Calculated properties

ScInSi2O7 in Imma, -3% biaxial strain parallel to (001), zero out-of-plane strain / PET-MAD-S 1.6 (machine-learned potential) / strain energy Es 35.41 meV per atom / average in-plane stress (tensile positive) -21.67 GPa
ordered Mg0.125Hg0.875S0.5Se0.5 in P3m1, +2.4% isotropic strain within the (11-20) plane / PBEsol / strain energy Es 6.526 meV per atom / average in-plane stress (tensile positive) 1.713 GPa
Cs2KSnOF5 in I4mm, uniaxial strain ε = -2.4% along [110] / r²SCAN / strain energy Es 2.954 meV per atom / uniaxial stress σ (positive in tension) -1.853 GPa
Bi-IV in Cmce, -3% uniaxial strain along [010], other dimensions held / HSEsol (remark: doubtful) / strain energy Es 7.343 meV per atom
CrCo7 in P4/mmm, +3% isotropic strain within the (001) plane / MACE-MPA-0 (machine-learned potential) / strain energy Es 14.06 meV per atom / average in-plane stress (tensile positive) 6.225 GPa
ordered Sn0.5Ge0.5Se0.125S0.125Te0.75 in Pm, +2% biaxial strain parallel to (001), zero out-of-plane strain / PBEsol / strain energy Es 6.845 meV per atom / average in-plane stress (tensile positive) 2.037 GPa
TaHf7N4 in P3m1, +1.6% biaxial strain in the (0001) plane, other dimensions held / PET-OMat-S (machine-learned potential) / strain energy Es 9.763 meV per atom / average in-plane stress (tensile positive) 6.173 GPa
Ba2ZrS2Te2 in I4/mmm, uniaxial strain ε = -1.5% along [001] / mBEEF / strain energy Es 1.632 meV per atom / uniaxial stress σ (positive in tension) -0.995 GPa